DFT results

Task: estimate the PBEsol result for a sheet of Si3C5 (remark: doubtful: the cell and its end members may not have kept one structure).
Answer: formation energy with respect to pure C and Si sheets of the same structure 256.3 meV atom⁻¹

Q: What does CHGNet 0.3.0 (machine-learned potential) give for a sheet of Si5C3 (remark: doubtful: the cell and its end members may not have kept one structure)?
A: The formation energy with respect to pure C and Si sheets of the same structure is 414.9 meV atom⁻¹.

Task: estimate the PET-OMAD-S (machine-learned potential) result for a sheet of Si7C (remark: doubtful: the cell and its end members may not have kept one structure).
Answer: formation energy with respect to pure C and Si sheets of the same structure 157.9 meV atom⁻¹